DFT results

Formula	Case	Theory	Remark	Result
surface decomposition of CH$_2$CHCHCH* to CHCHCHCH* + H* on the Si termination of tetragonal-phase MoSi$_2$(112)	-	RPBE//rev-vdW-DF2	the surface itself rearranges	activation barrier relative to the adsorbed reactant 1.63 eV
vacancy-compensated Sr-doped Pca2₁ HfO$_2$, Sr on 3.12% of cation sites and vacancies on 1.56% of O sites	stress-free, one quasi-random Hf31SrO63 cell, single domain, axis 1 the long one and 3 along the polarization as counted from fluorite	r2SCAN+rVV10	-	electronic (clamped-ion) part of the piezoelectric coefficient e33 0.58 C/m²; internal-strain contribution to the piezoelectric constant e33 -1.97 C/m²; clamped-ion elastic stiffness constant c33 441 GPa
clean (0001) surface of ruthenium	C atom (in C3H9Si; bonded to 3 H and Si, and to Ru of the surface; one of 2 alike) of reacted SiHMe3 (split into C3H9Si (on Ru) and H (on Ru)), coverage 0.99 per nm²	PBEsol ΔSCF on r2SCAN+rVV10 geometries	not checked against measurements; other products may be lower	core-level C 1s binding-energy shift (relative to C bonded to 3 H and Si in gaseous SiHMe3, after adding the adsorbate-free surface's work function) -1.16 eV
rutile TiO2 with 2 Al for Ti and 1 O vacancy in 16 formula units	lowest arrangement found, (110) film clamped to the lattice of SnO2, space group P1, the ideal rutile cell's axes a ≤ b	DFT-LDA	the same calculation in r2SCAN+rVV10 missed its lab check; the rutile cell can't hold a distortion that may lower it; for one orientation of the dopants; the cell is polar, so this may be a frozen ferroelectric's response; r2SCAN+rVV10 missed a lab check of how strain shifts anatase's soft mode; undoped rutile TiO2 comes out much too soft	soft-mode frequency (E ∥ a) 73 cm⁻¹; soft-mode wavenumber along b 73 cm⁻¹; wavenumber of the soft transverse optical phonon polarised along c 30 cm⁻¹; soft-mode fraction of the ionic dielectric tensor component ε$_{ion}$,aa 0.16; soft-mode share of the b-axis lattice permittivity 0.25; c-axis soft-mode contribution normalized to the c-axis ionic dielectric constant 0.27